Ir [Fm-3m], kink in the [011]-oriented step on the (100) surface, for the iridium atom having 6 neighbors in a 3.25 Å radius, on the unreconstructed high-index (29 -5 3) face with one kink every 10.8 Å and 9.8 Å wide terraces
functional: DFT-PBEsol
displacement Δz from the ideal bulk site along the outward normal of the vicinal surface: -0.20 angstrom
average bond length change relative to bulk: -3.6 %
centre of the occupied d band (ε$_d$ − E$_F$): -2.77 eV

HfN(111) surface [Fm-3m], outermost Hf atom on the Hf-terminated side of a relaxed N/Hf-terminated slab, 15.7 Å thick, 1×1 surface cell, interlayer spacing 1.31 Å at the cut
functional: DFT (r2SCAN)
remark: r2SCAN probably overstates the clean faces' magnetism
vertical shift from the bulk lattice site (positive towards the vacuum): 0.00 angstrom
in-plane displacement from the bulk position: 0.00 angstrom
q$_{Bader}$: 0.93 e
shortest Hf-N interatomic distance: 2.267 angstrom
local magnetic moment: 0.31 Bohr magnetons

ZrSi$_2$(101) surface [Cmcm], C49 structure, axes c < a < b, 13.0 Å slab, relaxed in the 1×1 cell, a cut that shares one atomic plane's atoms between the two sides, with Si outermost on one side and Zr and Si on the other, on the side cut with Zr and Si outermost, for the Si atom 0.05 Å below the outermost atom
functional: DFT (r2SCAN)
remark: may depend on the slab's thickness
vertical shift from the bulk lattice site (positive towards the vacuum): 0.13 angstrom
in-plane displacement from the bulk position: 0.11 angstrom
q$_{Bader}$: -0.88 e
d$_{min}$(Si-Si): 2.328 angstrom

Ni [Fm-3m], kink in the B step (close-packed, with a triangular microfacet) on the (111) surface, unreconstructed, from the vicinal (9 11 5) surface with kinks 6.1 Å apart and terraces 7.1 Å wide, for the Ni atom with 7 neighbours within 2.94 Å
functional: DFT-PBEsol
displacement Δz from the ideal bulk site along the outward normal of the vicinal surface: -0.11 angstrom
average bond length change relative to bulk: -2.0 %
centre of the occupied d band (ε$_d$ − E$_F$): -1.73 eV
local magnetic moment: 0.75 Bohr magnetons